First-principles data

gas-phase reaction NbOF3 → NbOF2 + F; PBE0-D3(BJ); Nb-L bond length in the reactant (L = leaving ligand, bound through F) 1.857 Å; Wiberg-Mayer bond order to the leaving group (total) 0.80; inverse compliance constant of the breaking bond 447 N/m; sum of Bader atomic charges over the leaving ligand in the reactant -0.65 e; vertical electronic dissociation energy (unrelaxed fragments) 614 kJ mol⁻¹